DFT results

At the Boltzmann equation in PET-MAD, on a structure that the potential relaxed and DFT didn't level, cesium tin telluride (Cs₂SnTe₅) [I4/mcm, No. 140] (temperature: 300) shows a coherence fraction κ_C/κ_L at room temperature (MLIP, BTE) of 25 %, a 4ph share of the total scattering rate of heat-carrying phonons at room temperature (phonon BTE with an ML potential) of 14 % and a Λ at κ_cum/κ_L = 0.5 (MLP-based phonon BTE, 300 K) of 5.3 nm.

At the Boltzmann equation in PET-MAD, on a structure that the potential relaxed and DFT didn't level, barium orthotitanate [P2₁/c, No. 14] (temperature: 300) shows a coherence fraction κ_C/κ_L at room temperature (MLIP, BTE) of 33 %, a 4ph share of the total scattering rate of heat-carrying phonons at room temperature (phonon BTE with an ML potential) of 11 % and a Λ at κ_cum/κ_L = 0.5 (MLP-based phonon BTE, 300 K) of 8.2 nm.

According to Boltzmann equation in PET-MAD, on a structure that the potential relaxed and DFT didn't, Cs2NaPO4 [P21/m] (temperature: 300) has a coherence fraction κ_C/κ_L at room temperature (MLIP, BTE) of 19 %, a 4ph share of the total scattering rate of heat-carrying phonons at room temperature (phonon BTE with an ML potential) of 15 % and a Λ at κ_cum/κ_L = 0.5 (MLP-based phonon BTE, 300 K) of 7.3 nm.

According to Boltzmann equation in PET-MAD, on a structure that the potential relaxed and DFT didn't, chromium titanium oxide (CrTiO₅) [P4/n, No. 85] (temperature: 300) has a coherence fraction κ_C/κ_L at room temperature (MLIP, BTE) of 8 %, a 4ph share of the total scattering rate of heat-carrying phonons at room temperature (phonon BTE with an ML potential) of 14 % and a Λ at κ_cum/κ_L = 0.5 (MLP-based phonon BTE, 300 K) of 10.5 nm.